First-principles data

- BeZnPb2As4 in Ama2: PET-MAD-S 1.6 (machine-learned potential) modulus of rigidity (Hill average) 32.47 GPa, Young's modulus E in the Hill approximation 81.71 GPa, frequency of the highest optical mode at Γ in the computed cell 524.2 1/cm, energy relative to the ordered I4̄2m structure 14.05 meV/atom, Poisson's ratio (Voigt–Reuss–Hill average) 0.258, polycrystalline longitudinal sound velocity 3.904 km s⁻¹
- Zr7C3N4 in R-3m: PET-MAD-S 1.6 (machine-learned potential) modulus of rigidity (Hill average) 148.5 GPa, Young's modulus E in the Hill approximation 362.2 GPa, C11 408.6 GPa, C12 112.9 GPa, C13 129.5 GPa, C33 377.6 GPa
- Cs2CdClI3 in Immm: PET-OMat-S (machine-learned potential) modulus of rigidity (Hill average) 6.28 GPa, Young's modulus E in the Hill approximation 15.97 GPa, Poisson's ratio (Voigt–Reuss–Hill average) 0.272, polycrystalline longitudinal sound velocity 2.207 km s⁻¹, aggregate shear-wave velocity VS 1.236 km s⁻¹, Debye temperature from elastic constants 114.4 K
- CdZrN₂ in I4₁/amd, in the unit cell of MgZrN₂: GGA-PBEsol modulus of rigidity (Hill average) 113.3 GPa, Young's modulus E in the Hill approximation 303.4 GPa, C11 550.2 GPa, C12 213.1 GPa, C13 215.8 GPa
- HgGa₂O₂Se₂ in P1: SevenNet-l3i5 (machine-learned potential) modulus of rigidity (Hill average) 15.71 GPa, Young's modulus E in the Hill approximation 42.11 GPa, Poisson's ratio (Voigt–Reuss–Hill average) 0.341, polycrystalline longitudinal sound velocity 3.298 km s⁻¹, aggregate shear-wave velocity VS 1.622 km s⁻¹, Debye temperature from elastic constants 196.4 K
- Sr₃Ga₂As₄ in C2/m: PET-OMAD-S (machine-learned potential) modulus of rigidity (Hill average) 14.30 GPa, Young's modulus E in the Hill approximation 38.01 GPa, Poisson's ratio (Voigt–Reuss–Hill average) 0.329, polycrystalline longitudinal sound velocity 3.329 km s⁻¹, aggregate shear-wave velocity VS 1.682 km s⁻¹, Debye temperature from elastic constants 190.4 K
- Ni7Si in P-6m2: r²SCAN (remark: doubtful) modulus of rigidity (Hill average) 86.65 GPa, Young's modulus E in the Hill approximation 230.0 GPa, C11 366.3 GPa, C12 157.5 GPa, C13 144.8 GPa, C33 369.8 GPa
- Cd₃Be₂Se₅ in Imm2: PET-OMat-S (machine-learned potential) modulus of rigidity (Hill average) 23.89 GPa, Young's modulus E in the Hill approximation 62.39 GPa, Poisson's ratio (Voigt–Reuss–Hill average) 0.306, polycrystalline longitudinal sound velocity 4.068 km s⁻¹, aggregate shear-wave velocity VS 2.152 km s⁻¹, Debye temperature from elastic constants 247.8 K
- YMnCuP₂ in I4̄m2: MACE-MPA-0 (machine-learned potential) (remark: not the ground state) modulus of rigidity (Hill average) 53.98 GPa, Young's modulus E in the Hill approximation 135.9 GPa, C11 185.8 GPa, C12 84.09 GPa, C13 57.28 GPa, C33 113.5 GPa
- AgCdInSe₃ in Cm, Cm ordering, 57% unlike pairs: SevenNet-l3i5+D3(BJ) (machine-learned potential) modulus of rigidity (Hill average) 11.10 GPa, Young's modulus E in the Hill approximation 30.97 GPa, frequency of the highest optical mode at Γ in the computed cell 215.6 1/cm, energy per atom referenced to the Cm-ordered phase with 71% unlike pairs 1.462 meV/atom, Poisson's ratio (Voigt–Reuss–Hill average) 0.395, polycrystalline longitudinal sound velocity 3.369 km s⁻¹
- Ga₃AlNAs₃ in P3m1: PET-OMat-S (machine-learned potential) modulus of rigidity (Hill average) 32.07 GPa, Young's modulus E in the Hill approximation 83.40 GPa, C11 105.7 GPa, C12 58.71 GPa, C13 35.48 GPa, C33 158.4 GPa
- Ga₂AlB₂As₅ in R3m, R3m ordering, 30% unlike pairs: SevenNet-0 (machine-learned potential) modulus of rigidity (Hill average) 32.27 GPa, Young's modulus E in the Hill approximation 84.20 GPa, C11 113.3 GPa, C12 48.26 GPa, C13 43.69 GPa, C33 153.0 GPa
- Li₂CaGe in Fm3̄m: rev-vdW-DF2 modulus of rigidity (Hill average) 29.18 GPa, Young's modulus E in the Hill approximation 70.13 GPa, C11 69.97 GPa, C12 23.80 GPa, C44 34.13 GPa, Poisson's ratio (Voigt–Reuss–Hill average) 0.202
- CaSnS₂ in P4/mmm: vdW-DF-cx modulus of rigidity (Hill average) 33.35 GPa, Young's modulus E in the Hill approximation 84.09 GPa, E − E(P21/m) -17.72 meV/atom, Poisson's ratio (Voigt–Reuss–Hill average) 0.261, polycrystalline longitudinal sound velocity 5.147 km s⁻¹, aggregate shear-wave velocity VS 2.929 km s⁻¹
- BaNiPb₃ in I4mm: SevenNet-l3i5 (machine-learned potential) modulus of rigidity (Hill average) 10.36 GPa, Young's modulus E in the Hill approximation 28.99 GPa, C11 69.24 GPa, C12 35.40 GPa, C13 39.00 GPa, C33 64.38 GPa
- In4B3P7 in Imm2: PET-MAD-S 1.6 (machine-learned potential) modulus of rigidity (Hill average) 54.81 GPa, Young's modulus E in the Hill approximation 137.7 GPa, Poisson's ratio (Voigt–Reuss–Hill average) 0.256, Vickers hardness HV from an empirical formula 8.276 GPa, polycrystalline longitudinal sound velocity 6.095 km s⁻¹, aggregate shear-wave velocity VS 3.490 km s⁻¹